interstitial H near the interface of amorphous HfO2 on amorphous InGaZn4O7, 2.7 Å into the amorphous HfO2 from interface 1, bonded to 1 O at charge +1, bonded to 1 Ga + 1 Zn at charge -1 / HISS (remark: one site in one model; one charge is only metastable; the same calculation in HSE06 missed its lab check) / transition level above valence band of amorphous InGaZn4O7 (+1/0): 6.40 eV
solid Mo(iPr-amd)(C5Me5)(CO)2, molecular solid, space group: Pnma, formula units per primitive cell: 4 / r²SCAN-D4//rev-vdW-DF2 (remark: the same calculation in rev-vdW-DF2 missed its lab check on differences between like compounds) / static sublimation energy (no vibrations): 113.5 kJ/mol / sublimation enthalpy at 298 K (estimated as the static energy minus 2RT): 108.6 kJ/mol / D4 dispersion part of the static sublimation energy: 75.7 kJ/mol
4H-SiC (11-20) surface with the remaining sites H-covered, reaction H2(g) + Cl* → H* + HCl(g) (exchange with a surface group; the two bonds swap partners) at a surface Si atom, H bonded to a neighbouring C, A = 1.07 nm² per cell / transition-state theory on r²SCAN+rVV10 (remark: not checked against measurements) / log10 of the rate of crossing the barrier in s⁻¹ (from the gas at 1 Torr, per free site, 1100 °C): -4.2 / log10 of the rate of crossing the barrier in s⁻¹ (from the gas at 1 Torr, per free site, 1350 °C): -2.9 / log10 of the rate of crossing the barrier in s⁻¹ (from the gas at 1 Torr, per free site, 1600 °C): -1.9
the reaction CH2CHCCH* → CH2CHCC* + H* on Mo(110) / harmonic transition-state theory on optB88-vdW//rev-vdW-DF2 (remark: the same calculation in rev-vdW-DF2 missed its lab check on barriers) / log10 of the forward rate constant in s⁻¹ (200 °C): 2.2 / log10 of the forward rate constant in s⁻¹ (300 °C): 4.2 / log10 of the forward rate constant in s⁻¹ (400 °C): 5.6 / log10 of the backward rate constant in s⁻¹ (300 °C, per site at unit coverages): 3.2 / log10 of the reaction probability per collision from the gas (300 °C): 0.0
single In atom on freestanding 1T-HfS2 monolayer with one S vacancy in the top S layer, deposited from above, final relaxed position / r²SCAN+rVV10 / Bader charge of In: 0.31 e / shortest In-S distance: 3.02 Å / shortest In-Hf distance: 3.54 Å
NH2 adsorbed on hydroxylated monoclinic ZrO2(-111), with 4.5 bridging OH per nm², coverage 0.75 per nm², intact / r²SCAN+rVV10 / net Bader charge on the adsorbate: -0.07 e / vacuum level shift on adsorption: -0.23 eV / magnitude of the adsorbate's Hirshfeld spin moment: 0.80 μB
wurtzite GaN (P63mc), Si on N's site / DD-RSH-CAM (remark: a further charge may be stable; this method missed its lab check) / highest stable charge: 5 e / lowest stable charge: -1 e
solid Zr(C8H14NO2)2(OtBu)2 (C8H14NO2 has SMILES CC1(C)COC(C(C)(C)[O-])=N1), ordered representation of a disordered molecular crystal, in space group P21/c, primitive cell containing 4 formula units / rev-vdW-DF2 / mean Zr-O bond length: 2.027 Å / mean Zr-N bond length: 2.406 Å / shortest intermolecular C-H contact: 2.73 Å / shortest intermolecular H-H contact: 2.17 Å / shortest intermolecular O-H contact: 2.64 Å
clean Si(001)-2×1, strained by +3.0% in its plane, reaction Sn (adatom) + Si (top layer) → Sn (top layer) + Si (adatom) (incorporation of an adatom), 2.51 nm² cell / r²SCAN+rVV10 (remark: includes a rearrangement of the surface) / mean length of the Sn atom's bonds to the host (as an adatom): 2.73 Å
antipolar Pbca HfO2 (100) slab in vacuum (6 cation layers), indices defined for lattice constants 10.0, 5.2, 5.0 Å, nothing adsorbed / one-shot HSE06 on r²SCAN+rVV10 orbitals and geometries (remark: this method missed its lab check; the k-mesh can miss a band edge) / ionisation energy (from the bulk band edge, mean of both faces): 8.74 eV
amorphous oxide with a metal composition of In:Ga:Zn = 1:1:4, O atom (neighbours Ga at 1.85 Å (which has 4 O), Zn at 1.90 Å (4 O), Zn at 1.97 Å (4 O)), defect-free, melt-quenched sample 2, broadened by 1 eV, energy scale aligned to the experimental peak of ZnO / r²SCAN with a full core hole (remark: such values missed their lab check; a learned potential made the glass) / onset of the O K-edge absorption (where the cross-section reaches 0.25 Mb): 532.26 eV / centroid of the O K-edge absorption (over 528 to 548 eV): 538.50 eV / peak energy of the O K-edge absorption (1st of 2 peaks): 534.3 eV / peak energy of the O K-edge absorption (2nd of 2 peaks): 543.4 eV
reaction TiOBr(g) + e⁻ → TiO⁻(g) + Br(g) / r²SCAN-D4//ωB97X-D3(BJ) (remark: not checked against measurements) / thermochemical threshold energy at 0 K: 3.03 eV
amorphous InGaZnO4 quenched at 3 K/ps, Ga atom (bonded to 4 O; 3.95 Å from the defect) at an O vacancy holding one H (charge -1; as H on metal; the missing O was bonded to 2 Ga and 1 Zn; nearest metals Zn at 1.4 Å, Ga at 1.4 Å, Ga at 2.0 Å, Zn at 3.4 Å and Zn at 3.7 Å) / DFT-r2SCAN (remark: not checked against measurements; a learned potential made the glass; it may ionize in a larger cell; metals trap two of the electrons, and in HSE06 such forms are almost never as stable as charge +1; without the cell's charged background, about 0.2 eV higher per unit of positive charge; with the core hole its sign may differ) / initial-state Ga 1s binding-energy shift (relative to its element's mean in the defect-free film): 0.01 eV / initial-state Ga 1s binding-energy shift (relative to the same atom without the defect): 0.12 eV
clean TiN (100) facet, reaction MoCl5 → MoCl4* + Cl* at a full inhibitor layer of CF3COOH (bound by CF3COOH → C2O2F3* + ½ H2; 5.6 per nm²), less one molecule per cell,, slab cell with a surface area of 1.78 nm² / r²SCAN+rVV10 / Bader charge of the reacting Ti atom at the transition state: 1.98 e / Bader charge of the reacting Mo atom at the transition state: 1.87 e / Bader charge of the reacting Cl atom at the transition state: -0.61 e
gas-phase reaction ZnCl2(py) → ZnCl2 + pyridine, py: pyridine / a collision-limit estimate on PBE0-D3(BJ) (remark: not checked against measurements) / log10 of an upper bound on the high-pressure rate constant in s⁻¹ (200 °C): 5.7 / log10 of an upper bound on the high-pressure rate constant in s⁻¹ (300 °C): 7.7 / log10 of an upper bound on the high-pressure rate constant in s⁻¹ (400 °C): 9.2
surface reaction CHCHCCHCH_ads → CHCHCCHC_ads + H_ads on single-crystal Ni(111) / RPBE//rev-vdW-DF2 / activation barrier from the adsorbed reactant: 0.80 eV